transition state of the gas-phase oxidative addition RhCp + HI → RhHCpI, triplet path; ωB97X-D3(BJ); magnitude of the imaginary frequency 496 cm-1; total Hirshfeld charge on the first reactant's atoms -0.15 e; net spin population on the first reactant's atoms 1.90
amorphous In-Zn-O with In:Zn = 1:3, Zn atom (bonded to 4 O; 3.29 Å from the defect) at interstitial H (charge -1; as H on metal; nearest metals Zn at 1.7 Å, Zn at 1.8 Å, In at 2.7 Å, Zn at 2.7 Å and Zn at 2.9 Å); LAK on r2SCAN geometries (remark: such values missed their lab check; a learned potential made the glass; usually not the lowest form at this charge); quadrupole coupling C_Q of ⁶⁷Zn -16.5 MHz
H2O2(ads) → OOH(ads) + H(ads) on the W(110) surface; harmonic transition-state theory on RPBE//rev-vdW-DF2 (remark: probably too high; only an estimate, as no saddle converged; a reactant or product has no intact minimum); log10 of the backward rate constant in s⁻¹ (300 °C, per site at unit coverages) 8.5
one Sb adatom on defective free-standing monolayer 1T-PtSe2 (one Pt vacancy); r2SCAN+rVV10 (remark: this method missed its lab check; the highest hop lies on one face, not in the crossing); energy relative to the free atom (at the transition state for passing through) -1.03 eV; energy relative to bulk Sb (at the transition state for passing through) 1.76 eV; energy relative to an adatom on the pristine sheet (at the transition state for passing through) 0.01 eV
amorphous InGaZnO4, In atom (bonded to 4 O; to 5 O without the defect; 1.91 Å from the defect) at an O vacancy (charge 0; the missing O was bonded to 2 In and 1 Ga; nearest metals In at 1.9 Å, In at 1.9 Å, Ga at 3.0 Å, In at 3.1 Å and Ga at 3.5 Å); HSE06 on r2SCAN geometries (remark: such values missed their lab check, which had only other elements; a learned potential made the glass); quadrupole coupling C_Q of ¹¹⁵In 174 MHz
orthorhombic platinum monosilicide in Pnma, vacancy-mediated Si self-diffusion jump, 3.56 Å jump with fractional vector 0.14, -0.5, -0.5; PBEsol + a wind-force scattering model (remark: the same calculation in r2SCAN missed its lab check; the crystal distorts easily, so it may depend on the cell; its sign is often wrong in transition metals); electron-wind coefficient K, the wind's effective charge times the resistivity (negative if pushed along the electron flow) (current along the jump) -53 μΩ cm; electron-wind coefficient K, the wind's effective charge times the resistivity (negative if pushed along the electron flow) (current along b) -151 μΩ cm; electron-wind coefficient K, the wind's effective charge times the resistivity (negative if pushed along the electron flow) (current along c) -20 μΩ cm
[Zn(NH3)(H2O)5]^2+ + NH3 <=> [Zn(NH3)2(H2O)4]^2+ + H2O (aqueous); ωB97M-V/SMD//B3LYP-D4 with no outer waters (remark: this method missed its lab check; the method's mean absolute error on like measurements is 8.1 log units); log10 of the binding constant at 25 °C 4.0; standard Gibbs energy of reaction at 25 °C -23.1 kJ/mol
polar orthorhombic (Pca21) Hf0.5Zr0.5O2 with Sc on 12.5% of the cation sites and compensating vacancies on 3.12% of the O sites, stress-free, one quasi-random Hf14Zr14Sc4O62 cell, single domain, axis 1 the long one and 3 along the polarization as counted from fluorite; GGA-PBEsol (remark: not checked against measurements); elastic constant C44 63 GPa; elastic constant C55 56 GPa; elastic constant C66 86 GPa
non-crystalline In–Ga–Zn oxide with [In]:[Ga]:[Zn] = 2:1:2, O atom (neighbours Zn at 1.97 Å (which has 4 O), Zn at 2.03 Å (4 O), In at 2.20 Å (5 O), In at 2.23 Å (6 O); 2.71 Å from the defect) at interstitial H (charge -1; as H on metal; nearest metals In at 1.9 Å, In at 2.0 Å, Zn at 3.1 Å, Zn at 3.3 Å and Zn at 3.5 Å); LAK on r2SCAN geometries (remark: such values missed their lab check; a learned potential made the glass; usually not the lowest form at this charge; includes a lasting rearrangement of the glass); quadrupole coupling C_Q of ¹⁷O -2.62 MHz; field-gradient asymmetry η 0.40
H-terminated Si(100)-(2×1) (one H per dimer atom), C atom (in C5H6F3O2; bonded to H, O and 2 C) of reacted trifluoroacetylacetone (enol) (turned into C5H6F3O2 (with H from the slab, on Si)), coverage 0.85 per nm²; PBEsol ΔSCF on r2SCAN+rVV10 geometries (remark: not checked against measurements; other products may be lower); core-level C 1s binding-energy shift (relative to C bonded to O and 2 C in gaseous Htfac, 1.24, 1.41 and 1.54 Å from its heavy neighbours) -1.93 eV
bare Mo(110), bis(ethylcyclopentadienyl)ruthenium adsorbed on a full inhibitor layer of (dimethylamino)trimethylsilane (bound by SiMe3(NMe2) → SiC5H14N* + ½ H2; 2.0 per nm²), less one molecule per cell,, 1.54 nm² cell; transition-state theory on r2SCAN+rVV10 (remark: not checked against measurements; with estimated vibrations); Arrhenius activation energy of molecular desorption (250 °C) 2.91 eV; log10 of the prefactor of molecular desorption in s⁻¹ (250 °C) 18.4; log10 of the rate constant of molecular desorption in s⁻¹ (150 °C) -16.3; log10 of the rate constant of molecular desorption in s⁻¹ (250 °C) -9.6; log10 of the rate constant of molecular desorption in s⁻¹ (350 °C) -5.1
gas-phase dissociation MoCl3(PMe3) → MoCl3 + PMe3; B2GP-PLYP-D3(BJ)//ωB97X-D3(BJ) (remark: not checked against measurements; a ground state's spin is unsure); bond dissociation energy at 0 K 1.62 eV
dissociation of adsorbed CH3OH into CH2OH* and H* on Si-terminated C54 TiSi2(111); rev-vdW-DF2; C-H distance in the transition state (breaking bond) 1.67 Å; magnitude of the transition state's imaginary frequency (rigid slab) 656 cm-1; net Bader charge on the adsorbate in the transition state -0.69 e; zero-point correction to the forward barrier -0.17 eV
the first transition state in the aqueous cleavage of the Si-N bond of Si(NHSiH3)2(OH)-NHSiH3 (a cluster model of silicon nitride) by HF with acetic acid, 3 further explicit waters, etchant at 1 mol/L, its parts already together, associative path; at this point: Si-F forms; B3LYP-D4/C-PCM; Si-N distance (bond to the leaving group) 1.831 Å; magnitude of the imaginary frequency 64 cm-1; Si-F distance (forming bond) 2.434 Å; angle between the forming bond and the bond to the leaving group 76 degrees
wurtzite AlN alloyed with Zn and Hf at 16.7% and 16.7% of the cation sites, respectively, (0001) film at +2% biaxial strain, one quasi-random Al32Zn8Hf8N48 cell, single domain; GGA-PBEsol (remark: the same calculation in r2SCAN+rVV10 missed its lab check); piezoelectric constant d33,f of a clamped film (along its normal) 14.65 pm/V
Σ9 (552)/(-1-12)[1-10] asymmetric tilt grain boundary in bcc Nb; r²SCAN; shortest Nb-Nb distance 2.47 Å
the gas-phase ion-pair formation e⁻ + MoClI → MoI⁺ + Cl⁻ + e⁻; CCSD(T)//ωB97X-D3(BJ) (remark: not checked against measurements); thermochemical threshold energy at 0 K 8.08 eV
gas-phase ion-pair formation e⁻ + AuMe(PH3) → AuMe⁻ + PH3⁺ + e⁻; r2SCAN-D4//ωB97X-D3(BJ) (remark: not checked against measurements); thermochemical threshold energy at 0 K 10.53 eV
gaseous SiHBrI⁻, singlet, anion of: bromoiodosilyl radical; ωB97X-D3(BJ); Hirshfeld charge on the Si atom -0.14 e; Hirshfeld charge on the H atom -0.14 e; Hirshfeld charge on the Br atom -0.35 e; Hirshfeld charge on the I atom -0.37 e
gas-phase DEA reaction GeOF2 + e⁻ → GeOF + F⁻; CCSD(T)//ωB97X-D3(BJ) (remark: not checked against measurements); thermochemical threshold energy at 0 K 1.32 eV
interstitial Cu in amorphous GeO2, charge +2, Fermi level at mid-gap, mean over cells' lowest sites; HSE06 on r2SCAN geometries (remark: not checked against measurements; a learned potential made the glass); solution energy (against a free Cu atom) -2.63 eV
single Ta adatom on free-standing monolayer h-BN containing a B monovacancy with its 3 edge atoms substituted by O; rev-vdW-DF2 on r2SCAN+rVV10 geometries (remark: the same calculation in r2SCAN+rVV10 missed its lab check); binding energy (at its deepest site, against the free atom, positive if bound) 2.39 eV; energy relative to the free atom (at the transition state for passing through) -0.52 eV; energy relative to an adatom on the pristine sheet (at its deepest site) -1.72 eV; energy relative to an adatom on the pristine sheet (at the transition state for passing through) 0.15 eV
α-gallium sesquioxide; HSE06 (partly with r2SCAN force constants) + 3- and 4-phonon and isotope scattering (remark: not checked against measurements); mean phonon scattering rate at 300 K (1.5 THz) 46 ns⁻¹; mean phonon scattering rate at 300 K (2 THz) 83 ns⁻¹; mean phonon scattering rate at 300 K (3 THz) 220 ns⁻¹; mean phonon scattering rate at 300 K (4 THz) 430 ns⁻¹; mean phonon scattering rate at 300 K (6 THz) 470 ns⁻¹; mean phonon scattering rate at 300 K (8 THz) 980 ns⁻¹
hexagonal niobium(III) nitride in P-6m2, W diffusing by the vacancy mechanism, on Nb's site, paired with a vacancy of Nb; RPBE on r2SCAN geometries (remark: the same calculation in r2SCAN missed its lab check); activation energy of diffusion at a fixed vacancy concentration 3.00 eV